First-principles data

ScGa₃Se₂Te₄ [R3m] was studied in r2SCAN+rVV10, where its V/N equals 26.1 A^3/atom. Within PBEsol, CdInAlSe₃Te [P1] (remark: doubtful) is found to have a mean electronic dielectric constant ε_∞ of 7.955 and a zero-frequency electronic refractive index (directional average) of 2.821.